## La3ScN (Pm-3m)
PET-MAD-S 1.6 (machine-learned potential) results
remark: without LO-TO splitting
maximum zone-center phonon frequency (no LO-TO splitting): 208 cm⁻¹

## tetragonal ordered Mg0.5Hg0.5S (P-4m2), -3% strain applied along the [001] axis
GW (G0W0@PBE) results
calculated minimum direct energy gap: 1.988 eV

## tetragonal In2AlN2P (I-4m2)
LDA results
average DOS within approximately ±0.2 eV of the Fermi level: 0.083 states/eV per atom

## D022 Al3Ta, -3.6% (110) biaxial strain
EAM (force field) results
lowest zone-centre optic mode frequency (negative when imaginary): 117.7 cm⁻¹